SiO2 on Si(110), Si atom (bonded to 3 O at 1.62 to 1.65 Å and 1 Si at 2.43 Å; 1.4 Å from the defect's centre; 4.4 Å into the amorphous SiO2 from the interface) at an O vacancy (charge 0; 3.4 Å into the amorphous SiO2 from the interface) in a stack / PBEsol ΔSCF on HSE06 geometries (remark: atoms' shifts narrowly missed their lab check; one small model of the interface; the frozen core made Si's shifts 12% too large in test molecules; includes this model's interface dipole) / ΔE$_{B}$(Si 2p) referenced to the mean E$_{B}$ inside the Si without the defect 3.01 eV / initial-state (IS) core-level shift ΔE$_{IS}$ of Si 2p, with the mean binding energy inside the defect-free silicon taken as zero 1.16 eV / ΔBE(Si 2p), final-state term, w.r.t. mean line inside defect-free Si 1.85 eV
Al$_{2}$O$_{3}$/Si(001), Si atom (bonded to 1 H at 1.67 Å and 4 Si at 2.35 to 2.53 Å; bonded to the added H; 8.4 Å into the Si from the interface) at interstitial H (charge -1; 7.4 Å into the Si from the interface) in a stack / PBEsol ΔSCF on HSE06 geometries (remark: atoms' shifts narrowly missed their lab check; one small model of the interface; the frozen core made Si's shifts 12% too large in test molecules) / ΔE$_{B}$(Si 2p) referenced to the mean E$_{B}$ inside the Si without the defect -0.40 eV / initial-state (IS) core-level shift ΔE$_{IS}$ of Si 2p, with the mean binding energy inside the defect-free silicon taken as zero -0.40 eV / ΔBE(Si 2p), final-state term, w.r.t. mean line inside defect-free Si 0.00 eV
SiO$_{2}$-capped Si$_{0.75}$Ge$_{0.25}$(110) pseudomorphically strained to silicon, Si atom (bonded to 1 H at 1.51 Å, 1 O at 1.72 Å and 3 Si at 2.36 to 2.45 Å; bonded to the added H; 0.4 Å into the Si0.75Ge0.25 from the interface) at interstitial H (charge -1; 0.1 Å into the Si0.75Ge0.25 from the interface) in a stack / HSE06 ΔSCF (remark: atoms' shifts narrowly missed their lab check; one small model of the interface; the frozen core made Si's shifts 12% too large in test molecules) / ΔE$_{B}$(Si 2p) with respect to the mean E$_{B}$ inside the Si$_{0.75}$Ge$_{0.25}$ without the defect -0.08 eV
4H-SiC (P63mc), Cl on C's site next to Mg on Si's site, 4H polytype, charge -1, on the C site with 4 Si at 1.88 to 1.90 Å and the Si site with 4 C at 1.88 to 1.89 Å, atom: Si with 3 C at 1.85 Å and 3 Si at 2.46 to 2.48 Å, 2.6 Å from the defect / r²SCAN ΔSCF (remark: such values missed their lab check; the frozen core may make Si's shifts 10 to 20% too large) / Si 2p core-level shift relative to the same site in the perfect crystal -1.43 eV / Si 2p BE shift referenced to the mean over Si sites in the pristine host -1.45 eV / initial-state component of the silicon 2p XPS chemical shift, referenced to the same crystallographic site in the defect-free host -0.97 eV / final-state relaxation contribution to the Si 2p BE shift from the perfect-lattice value at the same site -0.46 eV
SiO2 on 4H-SiC(1-100), Si atom (bonded to 2 O at 1.63 to 1.69 Å and 1 C at 2.15 Å; 2.6 Å from the defect's centre; 1.5 Å into the amorphous SiO2 from the interface) at interstitial C (charge 0; 0.9 Å into the 4H-SiC from the interface) in a stack / r²SCAN ΔSCF on HSE06 geometries (remark: atoms' shifts narrowly missed their lab check; one small model of the interface; includes a wider rearrangement of the stack; atoms move off their sites; the frozen core made Si's shifts 12% too large in test molecules; includes this model's interface dipole) / ΔBE(Si 2p) vs. the interior average of defect-free 4H-SiC -0.10 eV
Si$_{4}$O$_{5}$N$_{2}$/Si(001), Si atom (bonded to 3 Si at 2.37 to 2.44 Å; 3.2 Å from the defect's centre; 0.8 Å into the Si from the interface) at an O vacancy with added H (charge -1; 2.1 Å into the amorphous Si4O5N2 from the interface) in a stack / PBEsol ΔSCF on HSE06 geometries (remark: atoms' shifts narrowly missed their lab check; one small model of the interface; the frozen core made Si's shifts 12% too large in test molecules) / ΔE$_{B}$(Si 2p) referenced to the mean E$_{B}$ inside the Si without the defect -1.15 eV / initial-state (IS) core-level shift ΔE$_{IS}$ of Si 2p, with the mean binding energy inside the defect-free silicon taken as zero -1.08 eV / ΔBE(Si 2p), final-state term, w.r.t. mean line inside defect-free Si -0.07 eV
amorphous HfO$_{2}$ film on amorphous SiO$_{2}$, Si atom (bonded to 3 O at 1.67 to 1.70 Å and 1 Hf at 2.79 Å; 2.8 Å from the defect's centre; 0.9 Å into the amorphous SiO2 from the interface) at an O vacancy with added H (charge -1; 1.6 Å into the amorphous HfO2 from the interface) in a stack / r²SCAN ΔSCF on HSE06 geometries (remark: atoms' shifts narrowly missed their lab check; one small model of the interface; includes a wider rearrangement of the stack; atoms move off their sites; the frozen core made Si's shifts 12% too large in test molecules) / Si 2p core-level shift with respect to the mean binding energy in the interior of a-SiO$_{2}$ without the defect -2.10 eV
hexagonal La$_{2}$O$_{3}$, N incorporated on the O sublattice complexed with Si incorporated on the La sublattice, charge 0, on the O site with 4 La at 2.37 to 2.45 Å, atom: Si with 3 O at 1.68 to 1.71 Å, 1 N at 1.71 Å and 1 La at 3.19 Å, part of the defect / HSE06 ΔSCF on r²SCAN geometries (remark: such values missed their lab check; the frozen core may make Si's shifts 10 to 20% too large) / Si 2p XPS chemical shift vs. Si on the La site (q = +1) -0.76 eV
HfO2/SiO2 on Si0.75Ge0.25(001) strained to Si, Si atom (bonded to 1 H at 1.48 Å, 2 Si at 2.32 to 2.33 Å and 1 Ge at 2.38 Å; bonded to the added H; 1.6 Å into the Si0.75Ge0.25 from the Si0.75Ge0.25/SiO2 interface at the channel's upper face) at a Si vacancy with added 3 H (charge 0; spin moment 1 μB; 2.9 Å into the Si0.75Ge0.25 from the Si0.75Ge0.25/SiO2 interface at the channel's upper face) in a stack / HSE06 ΔSCF (remark: atoms' shifts narrowly missed their lab check; one small model of the interface; the alloy is an ordered stand-in; the mean of any spin-split line; the frozen core made Si's shifts 12% too large in test molecules) / Si 2p chemical shift relative to the same atom in the absence of the defect -0.01 eV
cubic Y$_{2}$O$_{3}$, N incorporated on the O sublattice complexed with Si incorporated on the Y sublattice, charge 0, on the Y site with 6 O at 2.25 to 2.33 Å, atom: Si with 3 O at 1.72 to 1.73 Å and 1 N at 1.74 Å, part of the defect / r²SCAN ΔSCF (remark: such values missed their lab check; the frozen core may make Si's shifts 10 to 20% too large) / Si 2p XPS chemical shift vs. Si on the Y site (q = +1) -0.99 eV / initial-state term of ΔE$_{B}$(Si 2p) (reference: Si on the Y site, defect charge +1) -0.73 eV / final-state contribution to the Si 2p core-level shift relative to Si on the Y site in charge state +1 -0.26 eV
monoclinic HfO$_{2}$ (P2$_{1}$/c, #14), Si incorporated on the Hf sublattice complexed with Si incorporated on the Hf sublattice, charge -2, atom: Si with 3 O at 1.76 to 1.81 Å, part of the defect / PBEsol ΔSCF on r²SCAN geometries (remark: such values missed their lab check; the frozen core may make Si's shifts 10 to 20% too large) / Si 2p XPS chemical shift vs. Si on the Hf site (q = 0) -2.80 eV